DFT results

hexagonal VAl5 (P6322) | DFT-LDA (remark: doubtful: it includes the strain energy of another functional's geometry) | heat of formation -0.15 eV atom⁻¹
monoclinic InGa3Al2P6 (C2), neutral P_i defect, 36-atom cell | DFT (PBEsol) (remark: doubtful: the moment doesn't fit the electron count, so bands are partly filled on this k-mesh) | M_tot per cell 0.782 μB | largest local spin magnetic moment μ_spin 0.133 μB
cubic ZnAl2Se4 (Fd-3m) | MACE-MPA-0+D3(BJ) (machine-learned potential) | B_0 80 GPa; vs expt.: ZnAl2Se4 (defect chalcopyrite, I-4): bulk modulus = 43.7 GPa (second-order Birch-Murnaghan fit, high-pressure X-ray diffraction)
Cr4Fe5 (I4/mmm), Co substituting for Cr, 1 in 12 | r2SCAN meta-GGA (remark: doubtful) | lattice parameter a 8.612 angstrom | cell parameter along the c axis 2.903 angstrom | average distance from the dopant site to its 14 nearest neighbors 2.654 angstrom | relative change in volume per atom 4.386 %
Ti3Pt3GeSi2 (Imm2) | DD-r2SCANH | calculated largest spacing between adjacent energy levels near the Fermi level 1.437 eV | calculated gap between the highest occupied and lowest unoccupied levels 1.437 eV
Lu2Ge2O7 (C2/m), neutral Ge vacancy, 33-atom cell, from the pure elements | r2SCAN+rVV10 | E_f 12.22 eV
Bi2Te3-type In2Te3 (R-3m), Ca substituting for In, 1 in 14 | r2SCAN meta-GGA (remark: doubtful: it includes the strain energy of another functional's geometry) | substitutional energy -2.34 eV
monoclinic Sr4Cu4Si3Ge5 (Cm) | HSE12s | density of electronic states g(E) within roughly 0.4 eV on either side of the Fermi level 0.267 states/eV per atom
In4Al3As6Sb (Cm), Zn substituting for In (site 1 of 4), 1 in 12 | DFT (PBEsol) | calculated gap between the highest occupied and lowest unoccupied levels 0.000 eV
Mg3Y2Co2 (Cmmm) | HISS | calculated band gap 0.00 eV
Lu2Pt (Pnma), (010) surface, 4.6 Å film | HSE06 hybrid DFT | density of electronic states g(E) within roughly 0.4 eV on either side of the Fermi level 0.438 states/eV per atom
melilite-type Ba2FeGe2O7 | r2SCAN meta-GGA | largest local spin magnetic moment μ_spin 3.445 μB
HfTe3 (P21/m) | HSEsol | density of electronic states g(E) within roughly 0.4 eV on either side of the Fermi level 0.241 states/eV per atom
trigonal Sr3Al2SnO9 (P-3m1), neutral O_i defect, 45-atom cell | HSE06 hybrid DFT | density of electronic states g(E) within roughly 0.4 eV on either side of the Fermi level 0.372 states/eV per atom
orthorhombic Sr2CuZn7 (C222) | DFT (PBEsol) | density of electronic states g(E) within roughly 0.4 eV on either side of the Fermi level 0.514 states/eV per atom
Ti2TaBi, (110) slab, about 12 Å thick, with As for the outermost Bi | HSE12s | calculated band gap 0.00 eV